Computed values

With rev-vdW-DF2, we obtain for the band of the O-H stretch of OH bonded to Si (one mode per cell) at the reacting site before the step Si-O-H* + HfCl4 → Si-O-HfCl3* + HCl (earlier: SiCl4 binds at O-H and loses Cl as HCl, then H2O replaces the grafted group's Cl with OH, releasing HCl (three times)) on (101) surface of α-cristobalite SiO2 with 4.9 Q³ silanols/nm² (1.6 nm² surface cell) (remark: such values missed their lab check in r2SCAN+rVV10) a harmonic frequency ω of 3737 cm⁻¹. Calculations on the Ru(10-11) slab with a single Mg-for-Ru substitution at 0.3 Å depth with BEEF-vdW on rescaled rev-vdW-DF2 geometries (remark: the same calculation in rev-vdW-DF2 missed its lab check on pure metals) yield a Mg_Ru defect formation energy with chemical potentials from solid Mg and solid Ru of -0.71 eV and a seg. energy (ref. like site at depth 4.4 Å, negative favors this site) of -1.25 eV. With G0W0@ωB97X-D3(BJ)//ωB97X-D3(BJ), we obtain for gaseous TiCl3(NEt2) (name: trichloro(diethylamido)titanium) (remark: not checked against measurements) a binding energy of occupied level 1, counted from the highest, with levels of like energy grouped of 9.6 eV, a binding energy of occupied level 2, counted from the highest, with levels of like energy grouped of 11.2 eV, a binding energy of occupied level 3, counted from the highest, with levels of like energy grouped of 11.4 eV, a binding energy of occupied level 4, counted from the highest, with levels of like energy grouped of 11.7 eV, a binding energy of occupied level 5, counted from the highest, with levels of like energy grouped of 11.8 eV and a binding energy of occupied level 6, counted from the highest, with levels of like energy grouped of 12.2 eV. With HSE06 ΔSCF on r2SCAN+rVV10 geometries, we obtain for an N atom (in C2H6N; bonded to 2 C, and to Hf of the surface) of reacted SiH(NMe2)3 (split into C4H13N2Si (on Hf and O) and C2H6N (on Hf)) on clean (001)-oriented monoclinic HfO2 surface (surface coverage 0.95 nm⁻²) (remark: not checked against measurements; the surface is metastable, as it has a lower form; other products may be lower) a ΔBE(N 1s) vs. N bonded to 2 C and Si in SiH(NMe2)3(g) of -0.79 eV. Calculations on the fragmentation Ta(CH3)(NH)Cl2(a) → Ta(CH3)Cl2(a) + NH(a) on (10-11)-oriented ε-TaN with nitrogen termination with RPBE//rev-vdW-DF2 (remark: this method puts whole depositions too far uphill) yield an energy of reaction with all species adsorbed separately of 0.18 eV. With DD-PBE0 on HSE06 geometries, we obtain for gallium-site osmium (Os_Ga) in GaN (charge 0, spin 1/2, about Cs symmetry, nucleus: N with 3 Ga at 1.93 to 1.96 Å and 1 Os at 1.98 Å, 1.98 Å from the atom with the most spin) a ¹⁴N Fermi contact hyperfine constant of 1.77 MHz, a nitrogen-14 anisotropic hyperfine parameter (A∥ − a)/2 of 3.56 MHz, a ¹⁴N nuclear quadrupole coupling constant of -0.80 MHz and a ∫(ρ↑ − ρ↓) dV over the atom's Voronoi cell of 0.054 electrons. With LAK on r2SCAN geometries, we obtain for a Ga atom (bonded to 5 O; 2.44 Å from the defect) at an O vacancy holding one H (charge +1; as H on metal; the missing O was bonded to 2 Ga; nearest metals Ga at 1.8 Å, Ga at 2.4 Å, Zn at 2.7 Å, Ga at 2.9 Å and Zn at 3.0 Å) in amorphous indium gallium zinc oxide with an atomic ratio of In:Ga:Zn = 1:4:1 (remark: such values missed their lab check; a learned potential made the glass) a quadrupole interaction constant C_Q of the ⁷¹Ga nucleus of 29.8 MHz. With DD-r2SCAN + one-dimensional multiphonon theory with HSE06 coupling, we obtain for a nitrogen self-interstitial (N_i) in AlN (μ_tot(q = +2) = 1 μB, μ_tot(q = +1) = 2 μB) (remark: other routes probably dominate; depends on where the coupling is taken; such values missed their lab check badly, and real capture can be far faster) a direct multiphonon-emission cross section for valence-band hole capture at 300 K, q = +1 of 8.2e-20 cm². Calculations on an In atom (with a share of the trapped electrons; neighbours O at 2.12, 2.25, 2.26 and 2.37 Å; nearest metal Ga at 2.51 Å; 3.59 Å from the defect) at interstitial H (charge -1; as a hydroxyl; nearest metals Zn at 2.3 Å, Zn at 2.4 Å, In at 2.6 Å, Ga at 2.6 Å and Ga at 2.7 Å) in amorphous In-Ga-Zn oxide (In:Ga:Zn = 2:3:1) with r²SCAN (remark: a learned potential made the glass; metals trap two of the electrons, and in HSE06 such forms are almost never as stable as charge +1; includes a lasting rearrangement of the glass) yield an increase in s-electron count within the atomic sphere relative to the same atom without the defect of 0.17. With ωB97X-D3(BJ), we obtain for gaseous Pd(MeCp)(allyl) (name: (allyl)(methylcyclopentadienyl)palladium) a min. Pd-C distance (centre to ligand) of 2.076 Å, a longest centre–ligand distance r_max(Pd–C) of 2.418 Å and a MeCp-Pd-allyl angle of 175 degrees. Calculations on an As vacancy with added Cl near the interface of Al2O3 on As-terminated In0.5Ga0.5As(001) (1.1 Å into the In0.5Ga0.5As from interface 1, the upper As-terminated (001) face of In0.5Ga0.5As against Al2O3) with r²SCAN (remark: one site in one model; not checked against measurements) yield a binding energy with respect to atomic Cl (positive = exothermic binding), q = +2 → +2 of 4.55 eV, a binding energy with respect to atomic Cl (positive = exothermic binding), q = +1 → +1 of 3.60 eV, a binding energy of Cl in the p-type limit (EF at the In0.5Ga0.5As VBM, free-atom reference, positive if bound) of 4.16 eV, a binding energy with respect to free atomic chlorine for a mid-gap Fermi level in In0.5Ga0.5As (positive means favourable) of 4.06 eV and a Cl removal energy referenced to the free atom at EF = Ev + Eg of In0.5Ga0.5As (positive if bound) of 3.97 eV. With LAK on r2SCAN geometries, we obtain for Te-substituted GaSb (F-43m, 1.56% Te occupancy on the Sb site, 2.7×10²⁰ cm⁻³) (periodic dopant array, charge state q = 0, cell fixed to the undoped r2SCAN+rVV10 lattice, no SOC) (remark: not checked against measurements) a band velocity at EF normalised to the undoped value after correction for band folding by the dopant array of 0.97, a fraction of spectral weight remaining in the unfolded band at the Fermi surface (FS) of 97 %, a Te character of the band at the Fermi surface of 3.0 % and a projected weight of the undoped band on the atom to be replaced, at the Fermi surface of 0.8 %. Calculations on aqueous [ReO3(C2HO4)(H2O)2] (distorted octahedral, singlet, ligand bound by 1 carboxyl O, protonated at carboxyl O; ligand, in any protonation state: oxalate) with ωB97M-V/SMD//B3LYP-D4 with no outer waters yield an IAO-derived charge on the rhenium atom of 2.19 e, an oxalate group charge from IAO analysis of -0.62 e, a mean intrinsic atomic orbital (IAO) charge per oxo group of -0.62 e, a mean q_IAO per H₂O ligand of 0.15 e and an intrinsic atomic orbital (IAO) charge of the most positive hydrogen of 0.447 e. With rev-vdW-DF2, we obtain for the reaction Ni(iPr-amd)2* → Ni(iPr-amd)* + iPr-amd* on Ni/Si-terminated NiSi(010) (axes b < a < c) (iPr-amd: N,N'-diisopropylacetamidinate) (remark: this method missed its lab check) a TS energy vs. gas-phase reactant of -3.37 eV. Calculations on an O atom (neighbours Zn at 1.93 Å (which has 4 O), Zn at 1.94 Å (4 O), Zn at 1.94 Å (4 O), In at 2.26 Å (6 O)) in amorphous ternary oxide containing indium and zinc in a mole ratio of 1 to 3 (non-defective cell, melt-quench realization 5, spectrum broadened by 1 eV, photon energies calibrated using the experimental ZnO peak) with LAK with a full core hole on r2SCAN geometries (remark: such values missed their lab check; a learned potential made the glass) yield an E_onset (O K-edge, σ = 0.25 Mb) of 531.90 eV, a center of gravity of the O K-edge absorption from 528 to 548 eV of 538.75 eV, an energy position of peak 1 of 3 in the O K-edge X-ray absorption near-edge structure of 533.3 eV, an O K-edge XAS peak position (peak 2 of 3) of 538.2 eV and an oxygen K-edge NEXAFS peak position (3rd peak out of 3) of 541.6 eV. With RPBE//r2SCAN+rVV10, we obtain for a neutral Sb atom on As's site in pristine GaAs(110) surface with +3.0% strain applied in the surface plane (1.44 nm² supercell) (remark: r2SCAN+rVV10 missed its lab check) a surface segregation energy from the 6th atomic layer, negative if favorable of -0.32 eV, a segregation energy, 6th atomic layer → 2nd atomic layer (negative = favourable) of -0.05 eV, a 6th-to-3rd-layer segregation energy, negative when segregation is favoured of -0.07 eV and a ΔE_seg (L6 → L4), <0 favourable of -0.01 eV.